DFT results

Crystal; Symmetry; System; Method; Remark; Result
uncovered TiN(100) vs. amorphous Si₃N₄ functionalized with NH₂ at 4.3/nm² and NH at 4.3/nm²; -; "initial uptake of RuO4 after the inhibitor ethanethiol (100 Pa; a full layer wherever it stays), at 10 Pa precursor"; transition-state theory on rev-vdW-DF2//r2SCAN+rVV10 (no better than guessing on published processes); "this method missed its lab check on sticking probabilities; first steps on ideal surfaces, not a film's selectivity; one patch of a glass that a learned potential made; the limits are for a further step that takes 1 s or no time; the slab has a lower form; this approach missed its lab check on selectivity; uptake on TiN(100) is rough"; "lower bound of log10 of the TiN(100)-to-Si₃N₄ uptake-rate ratio at 350 °C 7.8; upper bound of the log10 uptake-rate ratio of TiN(100) to Si₃N₄ at 350 °C 10.1"
bare Ta(110); -; ordered monolayer of the thiol C4H10S (R-SH → RS* + ½ H2, R = butyl), 5.21 molecules per nm², 2 per cell; r2SCAN+rVV10 on rev-vdW-DF2 geometries; not checked against measurements; "reaction energy per molecule relative to the uncoated surface and gas-phase molecules (negative = favorable) -3.14 eV; work function of the bare surface 5.02 eV"
aqueous species In(C₃H₇NO₂)(OH)(H₂O)₄²⁺; -; "octahedral, singlet, ligand bound by 1 carboxyl O, protonated at amine N; ligand, in any protonation state: β-alaninate"; B3LYP-D4/C-PCM with no outer waters; -; "distance from the most positive H to its bonded O atom 0.973 Å; ZPE correction 587.0 kJ mol⁻¹; In coordination number 6"
TaN (tantalum nitride); No. 187; WC structure, strained along the (0001) normal, in-plane lattice vectors fixed; r2SCAN; past the first instability in r2SCAN; "length of the most stretched Ta–N bond at 15% tensile strain 2.372 Å; length of the most stretched Ta–N bond at 18% tensile strain 2.402 Å; length of the most stretched Ta–N bond at 21% tensile strain 2.433 Å; length of the most stretched Ta–N bond at 24% tensile strain 2.464 Å; length of the most stretched Ta–N bond at 27% tensile strain 2.496 Å; length of the most stretched Ta–N bond at 30% tensile strain 2.528 Å"
N₂H₄(ads) → NH₂NH(ads) + H(ads) on Mo(110) at an O precoverage of 10.7 nm⁻²; -; 1.12 nm² of surface per periodic cell; optB88-vdW//rev-vdW-DF2; "the same calculation in rev-vdW-DF2 missed its lab check on clean surfaces' barriers; the layer rearranges into a lower form than its reference; the layer has a lower arrangement that the search missed; the barrier may be too high, as the path starts above the reactants' lowest state"; activation barrier for the back reaction starting from separately adsorbed products 1.84 eV
a 2-atom Ir cluster on Ir(111); -; unreacted with the surface; PBEsol; the same calculation in r2SCAN+rVV10 missed its lab check; energy of the heaped or upright form less the flat-lying form 2.42 eV
EtOH adsorbed on fluorinated monoclinic HfO2(001), with 7.6 bridging F per nm²; -; molecular adsorption, coverage 0.95 nm⁻²; r2SCAN+rVV10; "one of several forms of this termination; the surface is metastable, as it has a lower form"; "shortest bond length between an O atom of the adsorbate and an Hf atom of the surface 2.23 Å; shortest O-H···O hydrogen bond length, from the adsorbate's H to the acceptor 1.92 Å; maximum adsorption-induced C–O bond length change 0.029 Å; maximum adsorption-induced O–H bond length change 0.024 Å; maximum adsorption-induced C–H bond length change -0.011 Å"
SrTiO₃ in the perovskite structure with 1 La and 1 Al substituting for Sr and Ti, respectively, per 4 f.u.; -; lowest arrangement found, (111) film clamped to the lattice of SrRuO3, space group P1, pseudocubic axes a ≤ b ≤ c, single domain at 0 K and fixed strain; r2SCAN+rVV10 with PBEsol's Born charges and ε∞; "this method missed its lab check; functionals disagree on how polar it is; for one orientation of the dopants; the cell is polar, so this may be a frozen ferroelectric's response; omits the quantum motion that keeps real SrTiO3 non-polar"; "minimum eigenvalue of the total (electronic + ionic) dielectric tensor 75.0; intermediate principal static dielectric constant 130; maximum principal static relative permittivity 296"